{"formula": "c-Si", "case": "Bi(Si)-Se(Si), charge 0, spin 1/2, about C3v symmetry, nucleus: Se with 3 Si at 2.42 to 2.44 Å and 1 Bi at 3.16 Å, part of the defect, 2.42 Å from the atom with the most spin", "xc": "PBEsol on HSE06 geometries", "remark": "probably depends on the cell's size", "N↑ − N↓ in the atom's Voronoi cell [electrons]": 0.034}
{"formula": "wurtzite AlN", "sg": "P63mc", "case": "Ti on Al's site next to interstitial H, net spin 0 μB at charge +2 and 1 μB at charge +1, in a metastable form at charge +1", "xc": "DD-r2SCAN", "remark": "one charge is never the lowest (negative U); the pair isn't bound at some charges; such values missed their lab check", "luminescence band width at 0 K for capture of an electron by the defect with charge +2 [eV]": 0.63, "PL band width W(0 K) for hole capture by the +1 state [eV]": 0.62}
{"formula": "Ru(0001) with no preadsorbed species", "case": "band of the C-H stretch of CH3 bonded to three Ru (one mode per cell) at the reacting site after the step AlMe2(OiPr) → AlMe(OiPr)* + Me*, 1.0 nm² supercell", "xc": "r2SCAN+rVV10", "remark": "the product may have lower forms", "average bond length for the stretching mode [Å]": 1.116, "longitudinal Cartesian force constant between the bonded atoms [eV/Å²]": 24.9}
{"formula": "Pt_6 cluster supported on bare rutile TiO2(110)", "case": "unreacted on the surface", "xc": "r2SCAN+rVV10", "remark": "this method missed its lab check; depends on the slab's thickness", "flat-lying to heaped or upright conversion energy [eV]": -0.04}
{"formula": "amorphous indium gallium zinc oxide with an atomic ratio of In:Ga:Zn = 3:2:1", "case": "O atom (bonded to 2 In, 1 Ga and 1 Zn; 3.52 Å from the defect) at an O vacancy holding one H (charge -1; as H on metal; the missing O was bonded to 2 In and 2 Ga; nearest metals Ga at 1.7 Å, Ga at 1.9 Å, In at 2.9 Å, In at 3.4 Å and In at 3.4 Å)", "xc": "LAK on r2SCAN geometries", "remark": "such values missed their lab check; a learned potential made the glass; it may ionize in a larger cell; metals trap two of the electrons, and in HSE06 such forms are almost never as stable as charge +1; includes a lasting rearrangement of the glass", "C_Q (e²qQ/h) of ¹⁷O [MHz]": 2.54}
{"formula": "Cu", "sg": "Fm-3m, #225", "case": "Zn-H pair (Zn on Cu's site and interstitial H), 108-site supercell, pair separation 2.03 Å, 4 common host neighbors, H coordinated by 5 Cu", "xc": "r²SCAN", "shortest H-Cu interatomic distance [Å]": 1.71}
{"formula": "otherwise unpassivated GaAs(110) surface", "case": "reaction H* + H* → H2(g) (recombinative desorption) at two bonded surface atoms (Ga-H and P-H), surface cell area 1.35 nm²", "xc": "rev-vdW-DF2//r2SCAN+rVV10", "remark": "not checked against measurements", "reaction energy to the separated products [eV]": 0.35, "reaction energy with products still adsorbed [eV]": 0.30, "product desorption energy [eV]": 0.05}
{"formula": "the aqueous oxidation of the Ge-Si bond of GeH2(SiH3)-SiH3 (a cluster model of SiGe) by HO2⁻", "case": "4 further explicit waters, etchant at 1 mol/L, multistep oxidation", "xc": "ωB97M-V/C-PCM//B3LYP-D4", "remark": "this method missed its lab check; ωB97M-V's barriers for Ge and SiGe are far above those from measured etch rates", "Gibbs free energy of activation ΔG‡ at 25 °C for the greatest climb from the reactants or any previously reached minimum [kJ mol⁻¹]": 36.7, "log₁₀(k_TST/s⁻¹) per bond (25 °C, [etchant] = 1 M)": 6.4}
{"formula": "a single N adatom on bare β-Si3N4(0001)", "xc": "HSE06//r2SCAN+rVV10", "remark": "the same calculation in r2SCAN+rVV10 missed its lab check on barriers; it may sink or react before it hops; the surface is metastable, as it has a lower form", "minimum activation energy for surface diffusion by hopping [eV]": 2.460}
{"formula": "reaction Ir(MeCp)(cod)* + O* → Ir(cod)* + cyclo[C(CH3)(O)CHCHCHCH]* on Ir(211)", "case": "cod: 1,5-cyclooctadiene", "xc": "harmonic transition-state theory on RPBE//rev-vdW-DF2", "remark": "an adsorbate's ring lies on the surface, and has nearly left its metal; the saddle is only one stage's, and another may be higher; a much lower path may exist; DFT didn't follow the whole path", "log10 k_fwd (s⁻¹ per site, unit coverages) at 200 °C": -17.5, "log10 k_fwd (s⁻¹ per site, unit coverages) at 300 °C": -12.2, "log10 k_fwd (s⁻¹ per site, unit coverages) at 400 °C": -8.5}
{"formula": "ordered Hf0.5Zr0.5O2", "sg": "Pc, #7", "case": "Au(Hf) center, spin state with total moment 0 μB for defect charge -3 and 1 μB for defect charge -4", "xc": "r²SCAN", "remark": "it has rearranged away from the named sites; one charge is never the lowest (negative U); the host also self-traps holes; such energies were too low in their lab check", "Eem for hole capture at q = -4 (vertical, if radiative) [eV]": 2.93}
{"formula": "wurtzite ZnO", "case": "Ag(Zn)-V(Zn), spin state with total moment 1 μB for defect charge -2 and 0 μB for defect charge -3", "xc": "DD-r2SCAN + one-dimensional multiphonon theory with HSE06 coupling", "remark": "the pair isn't bound at some charges; such values missed their lab check badly, and real capture can be far faster", "σn(T = 300 K) for direct multiphonon capture of an electron at a defect of charge -2 [cm²]": 4.3e-18}